Computed values

Calculations on CH3CH2OH on Ru(0001) at an initial Cp coverage of 1.9 nm⁻² (1.59 nm² cell) with RPBE//rev-vdW-DF2 (remark: the same calculation in rev-vdW-DF2 missed its lab check on clean surfaces; the clean surface's cell may differ in width) yield a shift in adsorption energy vs. the clean surface (positive if weaker) of 0.35 eV.
Calculations on SiI3 on the Co/Si-terminated (100) surface of CoSi at an initial O coverage of 7.7 atoms nm⁻² (1.17 nm² cell) with rev-vdW-DF2 (remark: this method missed its lab check on clean surfaces; the surface itself rearranges; the layer rearranges into a lower form than its reference; an adsorbed state may be short-lived; the layer has a lower arrangement that the search missed) yield a shift in adsorption energy vs. the clean surface (positive if weaker) of 0.35 eV.
With RPBE//rev-vdW-DF2, we obtain for MoCl4 adsorbed on Mo(110) precovered with 10.7 O per nm² (1.12 nm² cell) (remark: the same calculation in rev-vdW-DF2 missed its lab check on clean surfaces; it may split as it lands; a ligand has nearly left the adsorbed molecule; an adsorbed state may be short-lived; the layer has a lower arrangement that the search missed) a shift in adsorption energy vs. the clean surface (positive if weaker) of 3.22 eV.
With r2SCAN+rVV10//rev-vdW-DF2, we obtain for atomic H on acac-precovered Rh(111) (2.5 acac/nm²) (1.57 nm² cell, acac: acetylacetonate) (remark: the same calculation in rev-vdW-DF2 missed its lab check on clean surfaces; the slab's lower magnetic state isn't used; the clean surface's cell may differ in width) a shift in adsorption energy vs. the clean surface (positive if weaker) of 0.27 eV.
With rev-vdW-DF2, we obtain for Al(CH3)3 coadsorbed with a pre-existing acetylacetonate adlayer (2.5 acac per nm²) on an Al/Sc-terminated Al3Sc(111) slab (2.03 nm² cell, acac: acetylacetonate) (remark: this method missed its lab check on clean surfaces; the layer rearranges into a higher form than its reference, and a lower one may exist; the clean surface's cell may differ in width) a shift in adsorption energy vs. the clean surface (positive if weaker) of 0.18 eV.
With RPBE//rev-vdW-DF2, we obtain for AlH3(N(CH3)3) adsorbed on Al/Ni-terminated NiAl(110) precovered with 1.2 acac per nm² (1.64 nm² cell, acac: acetylacetonate) (remark: the same calculation in rev-vdW-DF2 missed its lab check on clean surfaces; the clean surface's cell may differ in width) a shift in adsorption energy vs. the clean surface (positive if weaker) of 0.14 eV.
With optB88-vdW//rev-vdW-DF2, we obtain for H2 on Ir(111) with 13.6 preadsorbed F atoms per nm² (1.03 nm² cell) (remark: the same calculation in rev-vdW-DF2 missed its lab check on clean surfaces; it binds differently on the clean surface) a shift in adsorption energy vs. the clean surface (positive if weaker) of -0.72 eV.
With rev-vdW-DF2, we obtain for SiHCl2 coadsorbed with a pre-existing acetylacetonate adlayer (1.9 acac per nm²) on a Ni/Si-terminated NiSi(111) slab (1.54 nm² cell, acac: acetylacetonate) (remark: this method missed its lab check on clean surfaces; the clean surface's cell may differ in width) a shift in adsorption energy vs. the clean surface (positive if weaker) of 0.12 eV.